Crystal	Case	Functional	Remark	Result
bare W(110)	reaction Hf(MeCp)2Me2 → C14H19Hf* + H* (by C-H scission; Hf(MeCp)2Me2 = dimethylbis(methylcyclopentadienyl)hafnium) at a full inhibitor layer of bis(dimethylamino)dimethylsilane (bound by SiMe2(NMe2)2 → SiC4H12N* + C2H6N*; 1.3 per nm²), less one molecule per cell,, 1.48 nm² cell	r2SCAN+rVV10	not checked against measurements	E(adsorbed products) − E(separated reactants) -2.81 eV
model native oxide of Mo: a-MoO3, 4.1 OH nm⁻²	reaction O-[C4H12NSi]* + Ru(EtCp)2 → O-Ru(EtCp)* + [C4H12NSi]EtCp (Ru(EtCp)2 = bis(ethylcyclopentadienyl)ruthenium) at a full inhibitor layer of bis(dimethylamino)dimethylsilane (bound by SiMe2(NMe2)2 + H* → SiC4H12N* + C2H7N; 2.0 per nm²), surface cell area 1.46 nm²	optB88-vdW//r2SCAN+rVV10	not checked against measurements; one patch of a glass that a learned potential made	reaction energy from the separated reactants to the separated products 2.35 eV